First-principles data

With HSE06 ΔSCF on r2SCAN+rVV10 geometries, we obtain for an I atom (bonded to 2 La of the surface; accepting 2 H bonds from O) of reacted SiH2I2 (split into H2ISi (on O) and I (on La)) on hydroxylated hexagonal La2O3(0001) surface at a coverage of 10.0 OH nm⁻² (θ = 0.83 nm⁻²) (remark: its lab check passed, but had no case like this; one of several forms of this termination; the surface is metastable, as it has a lower form; other products may be lower; a little less sure, as it converged slowly) an I 3d5/2 binding energy (referenced to the vacuum level of the adsorbate-free surface, calibrated to one measured line) of 622.53 eV. With PBEsol ΔSCF on r2SCAN+rVV10 geometries, we obtain for an I atom (bonded to In; accepting an H bond from O; one of 3 alike) of intact adsorbed InI3 on α-cristobalite SiO2(101) with 4.9 single silanols per nm² (coverage 0.61 per nm²) (remark: its lab check passed, but had no case like this) an I 3d5/2 binding energy (referenced to the vacuum level of the adsorbate-free surface, calibrated to one measured line) of 625.53 eV. With PBEsol ΔSCF on r2SCAN+rVV10 geometries, we obtain for an I atom (bonded to Zr of the surface; accepting 2 H bonds from O) of reacted HI (split into I (on Zr) and H (on O)) on ZrO2(-111) (monoclinic, hydroxylated, bridging OH at 4.5 nm⁻²) (θ = 0.75 nm⁻²) (remark: its lab check passed, but had no case like this; other products may be lower) an I 3d5/2 binding energy (referenced to the vacuum level of the adsorbate-free surface, calibrated to one measured line) of 623.79 eV. Calculations on an I atom (bonded to Hf, and to Hf of the surface; I-Hf 2.93 Å, I-surface Hf 3.18 Å) of intact adsorbed HfI4 on bare monoclinic HfO2(-111) (coverage 0.76 per nm²) with HSE06 ΔSCF on r2SCAN+rVV10 geometries (remark: its lab check passed, but had no case like this) yield an I 3d5/2 binding energy (referenced to the vacuum level of the adsorbate-free surface, calibrated to one measured line) of 624.24 eV.